DFT results

At the TASK level, near-interface Zn_Si in an a-SiO2/a-InGaZnO4 stack (site in the amorphous SiO2 film, 5.7 Å off interface 2, CN = 4 (O)) (remark: one site in one model; includes a wider rearrangement of the stack; involves a charge at which the stack's own anions bond to each other; the same calculation in HSE06 missed its lab check) shows a thermodynamic transition level ε(0/-2) relative to the valence band maximum of amorphous InGaZnO4 of 0.78 eV.